We ran DFT (PBEsol) on Cu2CdZrS2Se2 (Fmm2) and found that its formation energy is -0.66 eV/atom.

When Na6Al2AsP3 (Cm) is calculated with DFT (r2SCAN), the formation energy is -0.66 eV/atom.

When TiV3Mo2Ru2N4 (C2) is calculated with TPSS (remark: doubtful: it includes the strain energy of another functional's geometry), the formation energy is -0.51 eV/atom.

We ran DFT (PBEsol) on ordered Sc0.5Ga0.5N (P-3m1) and found that its formation energy is -1.11 eV/atom.

When Ti2Ni2Si (Immm) is calculated with hybrid DFT (HSE06) (remark: doubtful: it includes the strain energy of another functional's geometry), the formation energy is -0.57 eV/atom.

When Rh2Fe3 (I4/mmm) is calculated with DFT (r2SCAN), the formation energy is -0.21 eV/atom.

When PtAg2Cu3 (P2/m) is calculated with optB86b-vdW, the formation energy is 0.00 eV/atom.

We ran RPA@r2SCAN on CsK2As (Fm-3m) and found that its formation energy is -0.43 eV/atom.

When Rb2YH5 (I4mm) is calculated with WC, the formation energy is -0.22 eV/atom.

We ran r2SCAN+D3(BJ) on MgHgZn3S5 (R3m) (remark: doubtful: it includes the strain energy of another functional's geometry) and found that its formation energy is -0.99 eV/atom.

We ran hybrid DFT (HSE06) on TiTaW6 (Amm2) and found that its formation energy is -0.05 eV/atom.

When chalcopyrite AgTlSe2 is calculated with PET-MAD-S 1.6 (machine-learned potential), the formation energy is -0.26 eV/atom.

We ran DFT-LDA on CsCl-type VRu and found that its formation energy is -0.19 eV/atom.

When SbNSe (P21/c) is calculated with PBEsol+D3 (remark: doubtful: the cell isn't fully relaxed), the formation energy is -0.04 eV/atom.

When Ta4AlGe (I422) is calculated with PET-MAD-S 1.6 (machine-learned potential), the formation energy is -0.33 eV/atom.

We ran hybrid DFT (HSE06) on Nb3Cu2 (I4/mmm) and found that its formation energy is 0.04 eV/atom.

We ran BLYP on CaAgZnAl2 (Imm2) (remark: doubtful: it includes the strain energy of another functional's geometry) and found that its formation energy is -0.31 eV/atom.

When ordered BaI0.5Br1.5 (P-4m2) is calculated with r2SCAN+D3(BJ), the formation energy is -2.62 eV/atom.

When ZrTaHf2 (Fm-3m) is calculated with TM, the formation energy is 0.18 eV/atom.

We ran DFT (PBEsol) on LuTi2Ga4 (I4/mmm) and found that its formation energy is -0.57 eV/atom.

When TaRhP (P-62m) is calculated with DFT-LDA (remark: doubtful: it includes the strain energy of another functional's geometry), the formation energy is -0.87 eV/atom.

When CaCdAsH (P63mc) is calculated with PBEsol+D3(BJ)-ATM, the formation energy is -0.61 eV/atom.

We ran DFT (PBEsol) on HfZrTi2Ge2Si6 (C2) and found that its formation energy is -0.59 eV/atom.

We ran DFT (PBEsol) on Cd2Zn2STe3 (Pm) and found that its formation energy is -0.39 eV/atom.